First-principles data

compound & case & functional & remark & orders of magnitude by which uptake on Mo(110) is faster than on AlN at 250 °C & orders of magnitude by which uptake on Mo(110) is faster than on AlN at 400 °C & orders of magnitude by which uptake on Mo(110) is faster than on AlN at 550 °C \\
\hline
bare Mo(110) surface against an AlN(0001) surface with mixed NH$_{2}$/NH$_{3}$ termination, three NH$_{2}$ for every NH$_{3}$ on the top Al atoms & initial uptake of MoOF4 with no inhibitor, precursor partial pressure 10 Pa & transition-state theory on rev-vdW-DF2//r2SCAN+rVV10 (no better than guessing on published processes) & this method missed its lab check on sticking probabilities; first steps on ideal surfaces, not a film's selectivity; this approach missed its lab check on selectivity; uptake on AlN may be too low; uptake on Mo(110) may be too high & 3.0 & 3.1 & 3.2 \\